trigonal Ti13P2S27 [P3], spin-unpolarized by HSE06+D3 -> cell volume per atom 18 Å3/atom
Bi4Ga2O9 [P21/c] by HSE06 -> calculated minimum direct band gap 3.83 eV, bandgap calculated with spin–orbit coupling (SOC) 3.49 eV
CaCu15ZnGa15Te32 [P1] by HSEsol -> density ρ 5.91 g/cm3, formation energy with respect to competing phases 22 meV atom⁻¹
RbLiO2 [P21/c] by HSE06 -> calculated minimum direct band gap 4.52 eV, bandgap calculated with spin–orbit coupling (SOC) 4.33 eV
ScTaIr2SnTe [P-4m2] by r2SCAN -> calculated energy gap 0.5 eV
triclinic Ca15PtSn16O48 [P1] by B3LYP -> calculated energy gap 3.0 eV
rhombohedral Y3Pt4(14-50) slab [R-3] by r2SCAN -> E_surf 1.2 J/m2
Heusler Co2MnSi [Fm-3m] by r2SCAN -> density ρ 7.66 g/cm3, formation energy with respect to competing phases -122 meV atom⁻¹, cohesive energy (E_coh) 4.83 eV/atom, N(EF) 0.28 per eV per atom
monoclinic CsPa3O2N4 [P21/c] by HSE06 -> calculated minimum direct band gap 2.56 eV
triclinic AuGe7V16O48 [P1] by Slack's formula on r2SCAN+U's elastic constants -> κL (Slack, 300 K) 2.6 W/m·K
CsTa(PO4)2 [P-3] by HSE06 -> calculated energy gap 5.4 eV
tetragonal ZrTiNi2Ge2 [P-4m2] by r2SCAN -> modulus of rigidity 90 GPa, Young modulus 226 GPa
αII-VO(PO4) by r2SCAN+D4 -> modulus of rigidity 49 GPa, Young modulus 112 GPa
tetragonal AgAl5S8 [P-42m] by r2SCAN+rVV10 -> density ρ 2.78 g/cm3, formation energy with respect to competing phases 29 meV atom⁻¹, cohesive energy (E_coh) 4.45 eV/atom [experimental value: Ag0.5Al2.5S4 (alloy, spinel, Fd-3m): density = 3.26 g/cm³ (X-ray density)]
Na2Zr9O6N6 [C2/m] by r2SCAN -> cell volume per atom 13 Å3/atom
trigonal HgTe2 [P3221] by r2SCAN+rVV10 -> density ρ 7.84 g/cm3, formation energy with respect to competing phases 33 meV atom⁻¹, cohesive energy (E_coh) 1.99 eV/atom